First-principles data

We ran AMSET (on r²SCAN's bands) on AlGaZnGeAs4 [I-4] (wavelength: 630, thickness: 500, diameter: 5, bias: 0, gap: HSE06, bands: semilocal) and found that its electron drift mobility in the photodiode is 1182.2 cm² V⁻¹ s⁻¹ and its hole drift mobility in the photodiode is 354.0 cm² V⁻¹ s⁻¹.
We ran r²SCAN on AgScSe2 [P-3m1] and found that its theoretical energy band gap is 0.98 eV.
We ran r²SCAN on Ti4Al2CO [P-3m1] and found that its clean-limit London penetration depth (r2SCAN, with any spin-orbit correction) is 82 nm, its ξ_clean (r²SCAN, incl. spin-orbit coupling correction, if any) is 1551 nm, its r2SCAN λ⟨ω²⟩ with spin-orbit correction where applied is 414 meV² and its r2SCAN logarithmically averaged phonon energy ħω_log, with the spin-orbit coupling correction if any is 27.6 meV.
We ran HSE on Si3(BO3)4 [I-43d] and found that its theoretical minimum direct energy gap is 8.07 eV.
When ScSiTe3 [R-3] (temperature: 600, bands: hse06, carriers: electrons, doping: 19) is calculated with strained cells' stresses (r²SCAN+rVV10), the longitudinal elastic constant supplied to AMSET is 50 GPa.
When Sc2La2Sb3Te [R-3m] is calculated with r²SCAN, the magnetic moment is 0.00 Bohr magnetons per atom.
We ran r²SCAN on CsSbTeO6 [Imma] and found that its magnetic moment is 0.00 Bohr magnetons per atom.
When CuSi2N3 [Cmc21] is calculated with r²SCAN+rVV10, the enthalpy of formation is -0.92 eV atom⁻¹.
When Ga2In4Sr3As6 [C2/c] is calculated with r²SCAN, with independent particles, the Im(ñ) of the film at 365 nm is 2.59 and the thin-film refractive index (n) at λ = 365 nm is 3.86.
When Al3Ga2CuTiHf [Pmm2] is calculated with GGA-PBEsol, the theoretical energy band gap is 0.00 eV.
When CaLi2Si [Fm-3m] is calculated with r²SCAN, the V/N is 17.6 Å^3/atom.
We ran r²SCAN on PtPd4Li5 [P4/m] and found that its mass per unit volume is 8.47 g/cm3, its energy relative to competing phases is 45 meV/atom, its cohesive energy (E_coh) is 3.41 eV atom⁻¹ and its DOS(EF) is 0.38 per eV per atom.
When U3Ra2O11 [Cm] is calculated with r²SCAN+U, the shear modulus μ is 28 GPa and the Young modulus is 74 GPa.
We ran r²SCAN on AlLaSrO4(001) [P21/c] and found that its surface energy per unit area is 1.09 J m⁻².
We ran HSE on Zn5Hg3Se8 [P-4] and found that its theoretical energy band gap is 1.33 eV.
We ran r²SCAN on the (11-20) surface of ScInGa2S6 [P31] and found that its surface energy per unit area is 0.48 J m⁻².
We ran Boltzmann equation in PET-OMat, on a structure that the potential relaxed and DFT didn't on AlSmO3 [Pnma] (temperature: 300) and found that its off-diagonal share of the lattice thermal conductivity at 300 K in an MLIP-based BTE calculation is 8.58 %, its relative contribution of four-phonon processes to the scattering of heat-carrying modes at 300 K, from the Boltzmann transport equation with a machine-learned potential is 3.8 %, its phonon mean free path at 50% cumulative lattice thermal conductivity at 300 K (BTE, machine-learning potential) is 55.2 nm, its lattice thermal conductivity κa at 300 K (Boltzmann transport, ML potential) is 7.12 W/(m K), its lattice thermal conductivity κb at 300 K from BTE calculations with an ML potential is 8.11 W/(m K) and its lattice thermal conductivity κL in the c direction at 300 K from the phonon BTE with a machine learning interatomic potential is 9.43 W/(m K).
We ran Boltzmann equation in PET-MAD, on a structure that the potential relaxed and DFT didn't, with Be's mass set to 27 on BeAs2 [C2/c] (temperature: 300, mass of: Be, mass: 27.0) and found that its wave-like tunneling fraction of κL at 300 K from the Boltzmann transport equation with a machine learning potential and one element's atomic mass altered is 0.79 %, its 4ph share of the total scattering rate of heat-carrying phonons at 300 K (phonon BTE with an ML potential, mass substitution on one element) is 6.4 %, its κ-weighted median phonon MFP at 300 K with mass substitution on one element (Boltzmann transport, ML force field) is 205.6 nm, its a-axis lattice thermal conductivity at 300 K (BTE, machine-learned potential, atomic mass of one element modified) is 30.82 W/(m K), its κph,b (300 K, BTE with an ML potential, modified mass for one atomic species) is 30.44 W/(m K) and its κ_lat,c (300 K, BTE, ML potential, mass substitution on one element) is 24.91 W/(m K).
We ran HSE on Lu5Tm3O12 [R-3] (remark: 4f levels left out) and found that its theoretical energy band gap is 5.40 eV.
When Sc2PbSe4 [R-3m] (gap: HSE06, wavelength: 365, period: 100, width: 30, height: 150) is calculated with r²SCAN with the gap of HSE06, with independent particles, the thin-film refractive index (n) at λ = 365 nm is 4.33 and the Im(ñ) of the film at 365 nm is 2.15.
We ran HSE on GaAuZn2Se4 [I-42m] and found that its theoretical minimum direct energy gap is 1.33 eV.
We ran r²SCAN, for the best-conducting or the mean polarisation on Zr2SrN3 [P-3m1] and found that its first plasmon energy Ep (best-conducting or mean polarisation) is 1.77 eV.
When GeTe [P213] is calculated with HSE, the theoretical minimum direct energy gap is 0.84 eV and the theoretical band-gap energy (incl. SOC) is 0.72 eV. Measurements on GeTe (amorphous) find an optical gap of 0.52 eV (298 K, photon energy where absorption coefficient is 100 cm-1).
When Zr2ScN2 [Immm] is calculated with r²SCAN, the magnetic moment is 0.00 Bohr magnetons per atom.
When TiNa2Cl6 [P-3m1] is calculated with r²SCAN+rVV10, the pressure coefficient of the mean refractive index is 31.52 10⁻³ per GPa, the maximum stress-optic coefficient is 26.11 per TPa, the max. AOFM for longitudinal acoustic waves is 38.75 10⁻¹⁵ s³/kg and the max. Brillouin FOM (n⁷p²/ρv) is 531 10⁻⁹ m² s/kg.
We ran r²SCAN+U on VPtO4 [Pmc21] and found that its incompressibility is 139 GPa.
We ran r²SCAN on MoTiSi4 [Cccm] and found that its enthalpy of formation is -0.43 eV atom⁻¹.
When Bi2Te3 [R-3m] is calculated with vdW-DF-cx, the V/N is 34.5 Å^3/atom.
When β-PtO2 [Pnnm] (temperature: 600, doping: 21) is calculated with a constant relaxation time in r²SCAN with spin-orbit coupling, the thermoelectric power for 10²¹ electrons/cm³ at 600 K assuming a constant relaxation time is -238 μV K⁻¹ and the thermoelectric power for 10²¹ holes/cm³ at 600 K assuming a constant relaxation time is 226 μV K⁻¹.
We ran GGA-PBEsol on InMg2Ac(110) [Fm-3m] and found that its surface energy per unit area is 0.54 J m⁻².
When TlS [P63/mmc] is calculated with r²SCAN+rVV10, the enthalpy of formation is -0.20 eV atom⁻¹. Experimentally, TlS (I4/mcm) has a formation enthalpy of -52.72 kJ/mol (298 K).
We ran strained cells' levels (r²SCAN, without spin-orbit coupling) on CdMgSb4 [C2221] and found that its CBM deformation potential E_def is 1.2 eV.